With DFT (PBEsol), we obtain for ScInGa2O6 [R3] a D_calc of 6.050 g/cc, a mean nearest-neighbor separation of 1.970 Å, an a of 5.221 Å, a c-axis lattice parameter of 13.79 Å and a mean distance between the gallium site and the 6 closest atoms of 2.024 Å.